Simulation summary

[r2SCAN meta-GGA] Ta7C6Bi2 (P-3m1): ρ = 13.65 g/cc, E_hull (compound itself excluded from the hull) = 97 meV/atom, cohesive energy per atom = 7.58 eV atom⁻¹, density of states at the Fermi level = 0.42 per eV per atom